DFT results

cubic RbOs2O6 (Fd-3m, no. 227) | r2SCAN | net magnetic moment 0.0 μB/atom
Ca4As2O(001) (I4/mmm)/InAs(110) (F-43m) interface | r2SCAN+rVV10 | work of separation 0.512 J/m² | shortest distance across 2.94 Å | interface dipole -1.36 eV
In0.3125Al0.625Ga0.0625As0.6875Sb0.3125/In0.375Al0.5625Ga0.0625As, (110) orientation, at the in-plane lattice constant of InP | HSE06 + spin-orbit coupling | electron barrier from the first layer into the second -0.233 eV | hole barrier from the first layer into the second 0.320 eV | calculated first layer's gap 1.34 eV | calculated second layer's gap 1.43 eV
InTe(100) (Fm-3m)/ZrO2(100) (Pca2_1) interface | r2SCAN+rVV10 | shortest distance across 2.30 Å | interface dipole -0.295 eV
In(SeO3)(OH) (P-1) | r2SCAN+rVV10 | net magnetic moment 0.0 μB/atom
Pd3Pb2Te2 in bilayer form | r2SCAN+rVV10 | work of separation 0.568 J/m² | shear stiffness 30.6 GPa/nm | gap between the layers' outermost nuclei 2.28 Å
CsICl2(11-20) (R-3m)/ThOTe(001) (P4/nmm) interface | r2SCAN+rVV10 | work of separation 0.201 J/m² | shortest distance across 3.72 Å | interface dipole -0.0117 eV
P-3m1 Cs2PtC2(10-10) on F-43m GaAs(110) | r2SCAN+rVV10 with HSE06 band edges | valence offset (film less substrate) 1.26 eV | conduction offset (film less substrate) 1.47 eV
GaAsSb (75% Sb)/GaAsSb (93.75% Sb), (001) orientation, at the in-plane lattice constant of GaAs0.0625Sb0.9375 | HSE06 + spin-orbit coupling | electron barrier from the first layer into the second 0.198 eV | hole barrier from the first layer into the second -0.0272 eV | calculated first layer's gap 0.390 eV | calculated second layer's gap 0.561 eV
NiS2 in bilayer form | r2SCAN+rVV10 | normal stiffness 62.2 GPa/nm | shear stiffness 73.4 GPa/nm | gap between the layers' outermost nuclei 2.31 Å
Na(110) (Im-3m) deposited on InP(110) (F-43m) | r2SCAN+rVV10 with HSE06 band edges (remark: this method failed a lab check: a barrier's change between two metals on one substrate) | electron barrier 0.756 eV | hole barrier 0.626 eV
ScOBr on HfS3 | r2SCAN+rVV10 | binding energy 12.2 meV/Å² | spacing 3.44 Å | interface dipole -0.0336 eV
IrTa on an a-ZrO2 substrate | r2SCAN (remark: a learned potential made the glass) | work function of the parted electrode 4.23 eV | unrelaxed work of separation 3.56 J/m²
hexagonal TlLu4N3 (P6_3/mmc, no. 194) | r2SCAN | volume 16 Å³/atom
Zr(0001) (P6_3/mmc)/LaTaO4(100) (P2_1/c) interface | r2SCAN+rVV10 | shortest distance across 2.15 Å | interface dipole 2.06 eV
W2C(101) (Pbcn) deposited on HfS2(0001) (P-3m1) | r2SCAN+rVV10 with HSE06 band edges (remark: this method failed a lab check: a barrier's change between two metals on one substrate) | electron barrier 0.370 eV | hole barrier 1.48 eV
InGaSb (37.5% In)/InAlSb (37.5% In), (001) orientation, at the in-plane lattice constant of In0.25Al0.75Sb | HSE06 + spin-orbit coupling | electron barrier from the first layer into the second 0.727 eV | hole barrier from the first layer into the second 0.264 eV | calculated first layer's gap 0.257 eV | calculated second layer's gap 1.25 eV
Pm-3m Sc3InN(100) on Pm-3m CsPbF3(100) | r2SCAN+rVV10 with HSE06 band edges (remark: this method failed a lab check: a barrier's change between two metals on one substrate) | electron barrier 0.404 eV | hole barrier 2.36 eV
YPt2(110) (Fd-3m)/GeTe(111) (Fm-3m) interface, fit 2 | r2SCAN+rVV10 (remark: this method failed a lab check: work of separation) | work of separation 2.01 J/m²
Lu(0001) (P6_3/mmc)/KNdTe2(0001) (R-3m) interface | r2SCAN+rVV10 | shortest distance across 3.07 Å | interface dipole 2.86 eV
CaAg(001) (Cmcm) deposited on Si3N4(10-10) (P31c) | r2SCAN+rVV10 with HSE06 band edges (remark: this method failed a lab check: a barrier's change between two metals on one substrate) | electron barrier 3.12 eV | hole barrier 3.03 eV
a-GaScO3/4H-SiC interface | dielectric-dependent PBE0 (remark: a learned potential made the glass) | calculated insulator gap 5.43 eV
Ni(111) on Li2O(110) (antifluorite structure) | r2SCAN+rVV10 (remark: this method failed a lab check: a work of adhesion's change between two substrates) | work of separation 1.27 J/m² | work of adhesion (at most twice the metal's surface energy) 1.27 J/m² | contact angle 119 degrees
YPO4(100) (I4_1/amd)/Si(111) (Fd-3m) interface | r2SCAN+rVV10 | shortest distance across 1.85 Å
tetragonal CaPbF4 (P4/mmm, no. 123), (001) facet | r2SCAN | surface energy 0.4 J/m2
Fm-3m NaBr(100) on P-3m1 MgAl2C2(0001) | r2SCAN+rVV10 | work of separation 0.292 J/m² | shortest distance across 3.10 Å | interface dipole -0.126 eV
PtO2 on HfSe3 | r2SCAN+rVV10 with HSE06 band edges (remark: this method failed a lab check: barrier for holes) | hole barrier from the lower sheet into the upper 2.36 eV
Ni2Ge(001) (Pnma)/LaMg2(100) (Fd-3m) interface | r2SCAN+rVV10 | work of separation 3.05 J/m² | shortest distance across 2.43 Å | contact potential 1.64 eV
Au(111) (Fm-3m)/SrSb2O6(10-11) (P-31m) interface, fit 4 | r2SCAN+rVV10 (remark: this method failed a lab check: work of separation) | work of separation 0.741 J/m²
Im-3m Ta(110) on Imm2 Cu2SnTe3(010) | r2SCAN+rVV10 | work of separation 2.34 J/m² | shortest distance across 2.61 Å | contact potential 0.485 eV
P63/mmc RhTe(10-10) on Fm-3m Au(110) | r2SCAN+rVV10 | work of separation 1.51 J/m² | shortest distance across 2.81 Å | contact potential -0.241 eV
P63/mmc La(0001) on Fm-3m SrO(100) | r2SCAN+rVV10 | shortest distance across 2.57 Å | interface dipole 2.98 eV